{"compound": "GaF3(01-12) surface at a six-coordinate site", "system": "reaction Ga(C2H5)2* + F* + C2H6(g) → Ga(C2H5)3* + HF(g) at a top Ga atom (originally bonded to 6 F), periodic surface cell, 2.01 nm² in area", "method": "ωB97M-V//r²SCAN+rVV10", "remark": "not checked against measurements; a state may be metastable", "energy change on ligand uptake [eV]": 1.16}
{"compound": "gaseous MoO2Cl(OH)", "system": "name: chloro(hydroxo)dioxomolybdenum", "method": "binary-encounter-Bethe (BEB) theory on Hartree-Fock orbitals with an ωB97M-V threshold", "remark": "not checked against measurements", "total electron-impact ionization cross section Q_ion(12 eV) [Å²]": 0.0131, "total electron-impact ionization cross section Q_ion(15 eV) [Å²]": 0.479, "total electron-impact ionization cross section Q_ion(20 eV) [Å²]": 2.42}
{"compound": "a single Ta adatom at a close-packed step of fcc Co(100)", "method": "transition-state theory on RPBE", "remark": "the same calculation in r2SCAN+rVV10 missed its lab check on barriers; the adatom is metastable, as it's lower once it enters or rearranges the surface", "rate constant k(25 °C) per path for hops along the step's lower edge [s⁻¹]": 1.9e+07, "rate constant k(100 °C) per path for hops along the step's lower edge [s⁻¹]": 1.9e+08, "rate constant k(250 °C) per path for hops along the step's lower edge [s⁻¹]": 2.5e+09, "rate constant k(400 °C) per path for hops along the step's lower edge [s⁻¹]": 1.1e+10}
{"compound": "rhombohedral Bi2Te3", "space_group": "R-3m", "system": "Co on Bi's site, with the pure elements as reservoirs", "method": "r²SCAN+rVV10 with HSE06 band edges", "remark": "not checked against measurements", "defect formation energy at mid-gap [eV]": 1.38, "stable charge state q at midgap EF [e]": -1}
{"compound": "amorphous In-Ga-Zn oxide (In:Ga:Zn = 2:1:3)", "system": "O atom (bonded to 1 In, 2 Ga and 1 Zn at 1.93 to 2.18 Å), defect-free, quenched sample 4", "method": "r2SCAN", "remark": "such values missed their lab check; a learned potential made the glass", "NQCC C_Q for ¹⁷O [MHz]": -2.17, "electric-field-gradient (EFG) asymmetry η": 0.39}
{"compound": "2D Si2SeTe (SnS prototype), top Si+Se, bottom Si+Te", "system": "structure relaxed starting from a polar configuration", "method": "r2SCAN", "remark": "not checked against measurements; another form is lower than the polar one", "Ev vs. top-surface vacuum level [eV]": -4.776, "CBM vs. vacuum (top surface) [eV]": -3.669}
{"compound": "OH-terminated m-HfO2(001) (7.6 bridging OH nm⁻²)", "system": "surface Hf atom (bonded to 6 O, and to Cl of the adsorbate; 1.1 Å below the adsorbate-free surface's top heavy atom) beside the adsorbed product of the step O-H* + AlMe2Cl → O-AlMeCl* + CH4, adsorption density 0.95 nm⁻²", "method": "PBEsol ΔSCF on r²SCAN+rVV10 geometries", "remark": "its lab check passed, but had no case like this; the product may have lower forms; less sure for a transition metal in a compound", "Hf 4f7/2 binding energy shift relative to the substrate peak [eV]": 0.04}
{"compound": "interstitial molecular O2 in low-density amorphous InGaZnO4 (ρ = 4.75 g/cm³)", "system": "EF = EC, O2 gas reference", "method": "HSE06 (relaxed in HSE06)", "remark": "a learned potential made the glass; not checked against measurements, and a related check on crystals missed; without dispersion", "standard deviation of the formation energy across sites adjacent to voids in charge state -1 [eV]": 0.26, "standard deviation of the formation energy across sites adjacent to voids in charge state -2 [eV]": 0.35}